Compound; Case; Theory; Remark; Result
bare Cu(111) versus dried amorphous SiO2, with strained, exposed Si and 1.4 free OH per nm²; initial uptake of methoxo(methyl)bis(methylcyclopentadienyl)hafnium with no inhibitor, under 10 Pa of precursor; transition-state theory on rev-vdW-DF2//r2SCAN+rVV10 (no better than guessing on published processes); "this method missed its lab check on sticking probabilities; first steps on ideal surfaces, not a film's selectivity; one patch of a glass that a learned potential made; the limits are for a further step that takes 1 s or no time; the slab has a lower form; this approach missed its lab check on selectivity; uptake on Cu(111) may be too high; uptake on dried SiO2 may be too high"; "lower limit of log10 of the uptake rate on Cu(111) over that on dried SiO2 (150 °C) -11.7; lower limit of log10 of the uptake rate on Cu(111) over that on dried SiO2 (250 °C) -10.2; lower limit of log10 of the uptake rate on Cu(111) over that on dried SiO2 (350 °C) -8.4; upper limit of log10 of the uptake rate on Cu(111) over that on dried SiO2 (150 °C) -3.4; upper limit of log10 of the uptake rate on Cu(111) over that on dried SiO2 (250 °C) -3.5; upper limit of log10 of the uptake rate on Cu(111) over that on dried SiO2 (350 °C) -2.8"
amorphous Si3N4 with 4.3 NH2 and 4.3 NH per nm²; "(cyclopentadienyl)tris(dimethylamido)hafnium adsorbed on a full inhibitor layer of butanoic acid (bound by nPrCOOH + NH2* → C4H7O2* + NH3; 4.3 per nm²), less one molecule per cell,, 1.16 nm² cell"; rev-vdW-DF2//r2SCAN+rVV10; "not checked against measurements; one patch of a glass that a learned potential made; the slab has a lower form"; adsorption energy for molecular (undissociated) adsorption, negative if favorable -0.74 eV
bare TiN(100); "reaction LaCp3 → C15H14La* + H* (by C-H scission, on the surface's metal atoms; LaCp3 = tris(cyclopentadienyl)lanthanum) at a full inhibitor layer of aniline (bound by aniline → C6H6N* + ½ H2; 4.5 per nm²), less one molecule per cell,, 1.78 nm² cell"; rev-vdW-DF2//r2SCAN+rVV10; not checked against measurements; "transition-state level, with the zero of energy at the separated reactants 0.27 eV; ΔE‡ (from the adsorbed state) 1.13 eV; shift of the transition-state energy by the inhibitor, inhibited less uninhibited surface, each at its best site 0.07 eV"
Ru(0001) with 1 ML of H in fcc hollow sites; reaction RuCp2 → Ru(C5H5)* + C5H5* (RuCp2 = bis(cyclopentadienyl)ruthenium), surface cell area 1.01 nm²; optB88-vdW//r2SCAN+rVV10; "r2SCAN+rVV10 missed its lab check on barriers; the saddle covers only part of the step; the saddle may be that of another motion"; "ΔE‡ (from the adsorbed state) 1.98 eV; transition-state level, with the zero of energy at the separated reactants 1.32 eV"
NiAl (110), bare; tricarbonyl(trimethylenemethane)ruthenium adsorbed, surface cell area 0.92 nm²; transition-state theory on rev-vdW-DF2//r2SCAN+rVV10; "not checked against measurements; the adsorbed molecule has a nearly broken bond"; "Arrhenius desorption activation energy of the intact molecule at 250 °C 1.22 eV; log10 of the molecular desorption rate constant in s⁻¹ at 150 °C 4.9; log10 of the molecular desorption rate constant in s⁻¹ at 250 °C 7.7; log10 of the molecular desorption rate constant in s⁻¹ at 350 °C 9.6; log10 of the molecular desorption rate constant in s⁻¹ at 450 °C 10.9"
OH-terminated amorphous InGaZnO4 (6.9 OH nm⁻²); "reaction [C6H6N]* + Ru(tmm)(CO)3 → [C6H6N]Ru(tmm)(CO)2* + CO (Ru(tmm)(CO)3 = tricarbonyl(trimethylenemethane)ruthenium) at a full inhibitor layer of aniline (bound by aniline + OH* → C6H6N* + H2O; 4.3 per nm²), less one molecule per cell,, A = 1.16 nm², P = 10 Pa"; transition-state theory on r2SCAN+rVV10; "not checked against measurements; a higher saddle may lie on the way; a spectator ligand has slipped on or left its metal; one patch of a glass that a learned potential made; the slab has a lower form; with estimated vibrations"; "log10 of the net rate per site in s⁻¹ at 150 °C, for this reaction in the absence of competing ones -33.0; log10 of the net rate per site in s⁻¹ at 250 °C, for this reaction in the absence of competing ones -26.8; log10 of the net rate per site in s⁻¹ at 350 °C, for this reaction in the absence of competing ones -22.6"
clean copper (111) surface; "reaction Ru(tmm)(CO)3 → Ru(tmm)(CO)2* + CO* (Ru(tmm)(CO)3 = tricarbonyl(trimethylenemethane)ruthenium) at a full inhibitor layer of 1-hexyne (bound by BuCCH → C6H9* + ½ H2; 6.1 per nm²), A = 1.48 nm², P = 10 Pa"; transition-state theory on optB88-vdW//r2SCAN+rVV10; "not checked against measurements; a surface atom is drawn up, over an unknown barrier; from a constrained structure, not a true saddle; its electronic state is in doubt; with estimated vibrations"; "log10(k/s⁻¹) from the adsorbed state at 250 °C -18.5; log10 of the reactive sticking coefficient at 250 °C -33.5"
OH-terminated amorphous SiO2 (4.1 OH nm⁻²); "bis(1-dimethylamino-2-propoxo)nickel adsorbed on a full inhibitor layer of (dimethylamino)trimethylsilane (bound by SiMe3(NMe2) + H* → SiC3H9* + C2H7N; 2.8 per nm²), less one molecule per cell,, surface cell area 1.45 nm²"; transition-state theory on r2SCAN+rVV10; "not checked against measurements; one patch of a glass that a learned potential made; the slab has a lower form; with estimated vibrations"; "Arrhenius desorption activation energy of the intact molecule at 250 °C 0.82 eV; log10 A (s⁻¹), molecular desorption, 250 °C 19.0; log10 of the molecular desorption rate constant in s⁻¹ at 150 °C 9.2; log10 of the molecular desorption rate constant in s⁻¹ at 250 °C 11.1; log10 of the molecular desorption rate constant in s⁻¹ at 350 °C 12.3"
wurtzite CoO(0001) with 5.7 bridging OH per nm² (a model of native cobalt oxide); "reaction [C4H9O3P]H* + Ru(EtCp)2 → [C4H9O3P]Ru(EtCp)* + EtCpH (Ru(EtCp)2 = bis(ethylcyclopentadienyl)ruthenium) at a full inhibitor layer of butylphosphonic acid (bound by BuPO3H2 → PC4H10O3* + H*; 2.8 per nm²), A = 1.40 nm², P = 10 Pa"; transition-state theory on r2SCAN+rVV10; "not checked against measurements; the separated products may be too high; with estimated vibrations"; "Ea,des of the gaseous product at 250 °C (Arrhenius) 1.64 eV; log10 of the prefactor of desorption of the gaseous product in s⁻¹ at 250 °C 19.0; common logarithm of k_des in s⁻¹ for the volatile product at 250 °C 3.2"
clean molybdenum (110) surface; bis(cyclopentadienyl)dimethylhafnium adsorbed, surface cell area 1.12 nm²; r2SCAN+rVV10; the adsorbed molecule has a nearly broken bond; "minimum Hf(molecule)–Mo(surface) distance 2.96 angstrom; minimum C(molecule)–Mo(surface) distance 2.28 angstrom; max. Δd/d0 of the molecule's Hf-C bonds on adsorption 23 %; Bader charge of the adsorbate -0.77 e"
Si(100)(2×1) saturated with one NH2/H pair per dimer (all NH2 on one side of the row); "reaction Si-H* + MoCl5 → Si-Cl* + MoHCl4 at a full inhibitor layer of butanethiol (bound by BuSH + NH2* → C4H9S* + NH3; 3.4 per nm²), A = 1.18 nm², P = 10 Pa"; transition-state theory on optB88-vdW//r2SCAN+rVV10; "not checked against measurements; from a constrained structure, not a true saddle; the true top may be higher; with estimated vibrations"; "log10(k/s⁻¹) from the adsorbed state at 400 °C 6.8; common logarithm of the rate coefficient for the reverse process (per second) at 400 °C 9.3; log10 of the reactive sticking coefficient at 400 °C -4.4"
clean tungsten (110) surface; "WF6 adsorbed on a full inhibitor layer of acetylacetone (enol) (bound by Hacac → C5H7O2* + ½ H2; 2.7 per nm²), surface cell area 1.48 nm²"; transition-state theory on rev-vdW-DF2//r2SCAN+rVV10; "not checked against measurements; the adsorbed precursor is ionized, so this holds only at about one per cell; with estimated vibrations"; "Arrhenius desorption activation energy of the intact molecule at 400 °C 0.51 eV; log10 of the molecular desorption rate constant in s⁻¹ at 250 °C 10.6; log10 of the molecular desorption rate constant in s⁻¹ at 400 °C 11.7; log10 of the molecular desorption rate constant in s⁻¹ at 550 °C 12.4"
bare Ru(0001) versus amorphous Si2N2O with 1.7 NH2, 3.4 OH and 3.4 NH per nm²; initial uptake of (1-ethyl-1,4-cyclohexadiene)(ethylbenzene)ruthenium with no inhibitor, under 10 Pa of precursor; transition-state theory on optB88-vdW//r2SCAN+rVV10 (no better than guessing on published processes); "r2SCAN+rVV10 missed its lab check on sticking probabilities; first steps on ideal surfaces, not a film's selectivity; one patch of a glass that a learned potential made; the limits are for a further step that takes 1 s or no time; the slab has a lower form; this approach missed its lab check on selectivity; uptake on Ru(0001) may be too high; uptake on Si2N2O may be too low"; "lower limit of log_10[R_uptake(Ru(0001))/R_uptake(Si2N2O)] at 150 °C 10.4; lower limit of log_10[R_uptake(Ru(0001))/R_uptake(Si2N2O)] at 250 °C 9.8; lower limit of log_10[R_uptake(Ru(0001))/R_uptake(Si2N2O)] at 350 °C 9.3; log10(uptake rate on Ru(0001) / uptake rate on Si2N2O) at 150 °C, upper limit 13.9; log10(uptake rate on Ru(0001) / uptake rate on Si2N2O) at 250 °C, upper limit 15.1; log10(uptake rate on Ru(0001) / uptake rate on Si2N2O) at 350 °C, upper limit 15.9"
hydroxylated (-111) surface of monoclinic HfO2 with terminal and bridging OH coverages of 2.3 and 2.3 nm⁻², respectively; "reaction O-H* + Ru(EtCp)2 → O-Ru(EtCp)* + EtCpH (Ru(EtCp)2 = bis(ethylcyclopentadienyl)ruthenium) at a full inhibitor layer of (dimethylamino)trimethylsilane (bound by SiMe3(NMe2) + H* → SiC3H9* + C2H7N; 3.1 per nm²), surface cell area 1.31 nm²"; r2SCAN+rVV10; "not checked against measurements; crowded by its periodic images; from a constrained structure, not a true saddle"; ΔE‡ (from the adsorbed state) 6.22 eV
clean cobalt (0001) surface; "reaction C4H7O* + H2 → butanal + H* at a full inhibitor layer of butanal (bound by butanal → C4H7O* + ½ H2; 6.1 per nm²), surface cell area 1.47 nm²"; r2SCAN+rVV10; "this method missed its lab check on layers' densities and losses; a higher saddle may lie on the way; the reference surface relaxed to a lower form; the surface rearranged as it relaxed"; transition-state level, with the zero of energy at the separated reactants 0.46 eV
amorphous WO3 with 4.1 OH per nm² (a model of tungsten's native oxide); "reaction Ru(PhEt)(Et-chd) → C16H21Ru* + H* (by C-H scission; Ru(PhEt)(Et-chd) = (1-ethyl-1,4-cyclohexadiene)(ethylbenzene)ruthenium), 1.46 nm² cell, gas at 10 Pa"; transition-state theory on rev-vdW-DF2//r2SCAN+rVV10; "this method missed its lab check on sticking probabilities; a lower path may exist; an electron probably moves on adsorption; crowded by its periodic images; one patch of a glass that a learned potential made; the adsorbed molecule is an ion; the path was followed in a higher electronic state; with estimated vibrations"; log10(k/s⁻¹) from the adsorbed state at 250 °C 0.3
OH-terminated amorphous TiO2 (4.1 OH nm⁻²); reaction O-H* + Ru(dmpd)2 → O-Ru(dmpd)* + Hdmpd (Ru(dmpd)2 = bis(2,4-dimethylpentadienyl)ruthenium), A = 1.46 nm², P = 10 Pa; transition-state theory on r2SCAN+rVV10; "this method missed its lab check on sticking probabilities; one patch of a glass that a learned potential made"; log10 of the reactive sticking coefficient at 250 °C -1.3
Ge(100)-(2×1) with H-Ge-Ge-H surface dimers (one H per dimer atom); reaction Ge-H* + Si2H6 → Ge-SiH2(SiH3)* + H2, surface cell area 1.28 nm²; ωB97M-V//r2SCAN+rVV10; "r2SCAN+rVV10 missed its lab check on barriers; other bonds change too"; "ΔE‡ (from the adsorbed state) 2.29 eV; transition-state level, with the zero of energy at the separated reactants 1.78 eV"
Mo native oxide, modeled as a-MoO3 with 4.1 OH/nm²; "reaction C4H10O3P* + H2 → BuPO3H2 + H* at a full inhibitor layer of butylphosphonic acid (bound by BuPO3H2 + OH* → PC4H10O3* + H2O; 3.4 per nm²), A = 1.46 nm², P = 10 Pa"; transition-state theory on optB88-vdW//r2SCAN+rVV10; "r2SCAN+rVV10 missed its lab check on layers' densities and losses; an upper limit; from a constrained structure, not a true saddle; one patch of a glass that a learned potential made; the reference surface relaxed to a lower form; with estimated vibrations"; "log10 of the net rate per site in s⁻¹ at 150 °C, for this reaction in the absence of competing ones -16.5; log10 of the net rate per site in s⁻¹ at 250 °C, for this reaction in the absence of competing ones -11.3; log10 of the net rate per site in s⁻¹ at 350 °C, for this reaction in the absence of competing ones -8.2; log10 of the net rate per site in s⁻¹ at 450 °C, for this reaction in the absence of competing ones -6.2"
clean iridium (111) surface; "reaction [C4H9S]* + HfCl4 → Cl* + [C4H9S]HfCl3 at a full inhibitor layer of butanethiol (bound by BuSH → C4H9S* + ½ H2; 5.7 per nm²), surface cell area 1.59 nm²"; optB88-vdW//r2SCAN+rVV10; not checked against measurements; "adsorbed-product state energy with respect to the isolated reactants 0.85 eV; ΔE, separated reactants → separated products 1.51 eV"
GaN(0001) with 75% of the surface Ga atoms bearing OH and 25% bearing H2O; reaction O-H* + MoO2Cl2 → O-MoO2Cl* + HCl, A = 1.05 nm², P = 10 Pa; transition-state theory on ωB97M-V//r2SCAN+rVV10; "not checked against measurements; other bonds change too; the polar slab has an unscreened field; the slab has a lower form"; "Ea,des of the gaseous product at 250 °C (Arrhenius) 0.31 eV; common logarithm of k_des in s⁻¹ for the volatile product at 250 °C 12.6"
Si0.5Ge0.5(100), with OH on each dimer's Si and H on its Ge, on alternate sides of the row; reaction MoOCl4 → MoOCl3* + Cl* (opening one of the surface's Si-Ge bonds), 1.22 nm² cell; optB88-vdW//r2SCAN+rVV10; "r2SCAN+rVV10 missed its lab check on barriers; a lower path may exist; one random arrangement of the alloy; the saddle covers only part of the step; the saddle may be that of another motion"; transition-state level, with the zero of energy at the separated reactants -0.42 eV
bare tetragonal W2N(001), of the β-Mo2N type; MoCl5 adsorbed, 1.46 nm² cell; r2SCAN+rVV10; "not checked against measurements; the slab has a lower form"; adsorption energy for molecular (undissociated) adsorption, negative if favorable -8.21 eV